DFT results

* pseudomorphic Ni on Ag(110): r2SCAN+rVV10 (remark: this method missed its lab check on wetting) energy per atom to add monolayer 1 from the unstrained bulk metal (negative if it wets) 1.23 eV, change in surface energy from the first monolayer, against the bulk metal 1.68 J/m², binding energy per atom of the first monolayer against free atoms (positive if bound) 3.61 eV, energy per atom to bury the first monolayer under the substrate's top layer -0.14 eV